{"formula": "cubic diamond (C)", "case": "Mg_{C}–V_{C}, charge +1, spin 3/2, about C2h symmetry, nucleus: C with 3 C at 1.48 to 1.52 Å and 1 Mg at 2.10 Å, 2.79 Å from the atom with the most spin, mean of 4 alike", "xc": "r2SCAN on HSE06 geometries", "remark": "a state with opposed spins is lower; the ground state is unsure", "∫(ρ↑ − ρ↓) dV over the atom's Voronoi cell [electrons]": 0.298}
{"formula": "baddeleyite-type HfO2", "case": "Ti_{Hf}–N_{i}, charge +2, spin 1/2, about C1 symmetry, nucleus: Hf with 7 O at 2.06 to 2.28 Å and 1 N at 2.43 Å, 2.43 Å from the atom with the most spin", "xc": "r2SCAN on HSE06 geometries", "∫(ρ↑ − ρ↓) dV over the atom's Voronoi cell [electrons]": -0.007}